Calculated properties

- a free-standing (001) film of 6 cation layers cut from polar orthorhombic (Pca21) HfO2, polar axis c, with 1 HCl taken up on each face per 26 Å² cell, faces named by its polarization as cut: HSE06 on r2SCAN+rVV10 geometries (remark: not checked against measurements; the film left that phase as it relaxed, and what it became depends on the search; rough, as the bare film leaves this phase) energy change from the bare film (per HCl taken up, negative if favorable) -1.815 eV
- vacuum-separated Hf0.5Zr0.5O2 (001) slab containing 6 cation planes and constructed from the non-centrosymmetric orthorhombic structure (space group Pca2_1), polar axis c, Hf and Zr in alternate planes, with 2 × (OH⁻ added on the positive face and H⁺ added on the negative face) per 26 Å² cell, faces named by its polarization as cut: r2SCAN+rVV10 (remark: not checked against measurements; the film left that phase as it relaxed, and what it became depends on the search; rough, as the bare film leaves this phase) energy change from the bare film (per pair of charges put on the faces, taking up H2O, negative if favorable) -2.404 eV